Formula, Symmetry, Case, Functional, Remark, Result
magnesium cadmium mercury telluride (MgCd2HgTe4), P-42m, under 2 GPa, DFT (LDA), -, volume 32.2 Å³/atom
stannite-type Cu2HgSnS4, -, -2.4% axial strain in the [100] direction, DFT (LDA), -, volume 20.2 Å³/atom
Sn3SeTe2, C2/c, -, hybrid DFT (HSE06), doubtful: it includes the strain energy of another functional's geometry, formation energy -0.30 eV/atom
barium strontium oxide (BaSr3O4), Pm-3m, "+2% biaxial strain parallel to (001), zero out-of-plane strain", SevenNet-0 (machine-learned potential), without LO-TO splitting, highest zone-center phonon frequency 272 cm-1
TiPtNiZn, I-4m2, -0.75% uniaxial strain along [100], DFT (r2SCAN), -, lattice constant c 7.304 Å; density 11.28 g/cm³; mean distance to the nearest neighbour 2.640 Å; shortest distance from Pt to its first shell of neighbours 2.647 Å; longest distance from Pt to its first shell of neighbours 2.720 Å; mean transverse strain 0.325 %
La2CuPS5, Ima2, -, hybrid DFT (HSE06), -, computed smallest direct gap 2.777 eV
Y3ScC2Te2, P3m1, on the lattice of Y3ScC2Se2, DFT (PBEsol), -, phonon-limited resistivity at 300 K 35.3 μΩ cm
GaAl3P3As, Pmm2, -, DFT (r2SCAN), without LO-TO splitting, highest zone-center phonon frequency 464 cm-1